Crystal & System & Theory & Remark & Shortest bond length Si-Br [Å] & Longest bond length Si-Br [Å] & Shortest bond length Si-O (to the surface) [Å] & Longest bond length Si-O (to the surface) [Å] & Height above the adsorbate-free surface's top heavy atom [Å] \\
\hline
hydroxylated (-111) face of monoclinic-phase HfO2 bearing 2.3 terminal and 2.3 bridging OH groups per square nanometer & Si atom (bonded to 4 Br, and to 2 O of the surface) of intact adsorbed SiBr4, adsorbed at an areal density of 0.76/nm² & r2SCAN+rVV10 & partly dissociated, with a bond stretched by over 18%; at best metastable, as a reacted form is lower & 2.30 & 2.62 & 1.71 & 1.75 & 0.7 \\